Q: What does rev-vdW-DF2 give for NiPSe3 (space group R-3) (remark: not the ground state)?
A: The average DOS within approximately ±0.2 eV of the Fermi level is 0.718 states/eV per atom, the spin polarization P close to the Fermi level is 5.05 % and the maximum local spin moment is 0.467 μB.

Task: estimate the PET-OMat-S (machine-learned potential) result for Pd6Li6Zn2SnGe (space group Fmm2).
Answer: lowest zone-center optical phonon frequency (negative if imaginary) 39.08 cm^-1

Q: What does DFT-LDA give for Sn4Hf3GeN8 (space group Pm) (ε_biax = -0.5% in the (100) plane)?
A: The lattice parameter a is 5.362 Å, the unit-cell edge length b is 5.809 Å, the lattice constant c is 7.904 Å, the density ρ is 8.060 g/cm3, the mean NN distance is 2.014 Å and the minimum distance from Sn to its nearest neighbors is 2.175 Å.

Q: What does SCAN give for GeSnSTe (space group P4/mmm)?
A: The computed band gap E_g is 0.00 eV.

Q: What does GGA-PBEsol give for LiNiOS (space group P3m1)?
A: The computed band gap E_g is 0.00 eV.

Q: What does GGA-PBEsol give for GeSi3C4 (space group P3m1) ([0001] axis strained uniaxially by +1.5%)?
A: The hole effective mass m_h* harmonically averaged over directions is 0.567 m_e, the E_strain is 3.657 meV per atom and the uniaxial stress (+ tensile, − compressive) is 7.441 GPa.

Q: What does GGA-PBE give for Li3V3S5Se (space group Cm) (ε_biax = -1.5% in the (001) plane)?
A: The average DOS within approximately ±0.4 eV of the Fermi level is 0.438 states/eV per atom.

Q: What does PET-MAD-S 1.6 (machine-learned potential) give for Si5C3Ge2 (space group P3m1)?
A: The elastic constant C11 is 222.0 GPa, the elastic constant C12 is 73.41 GPa, the elastic constant C13 is 68.32 GPa, the elastic constant C33 is 234.4 GPa and the elastic constant C44 is -37.64 GPa.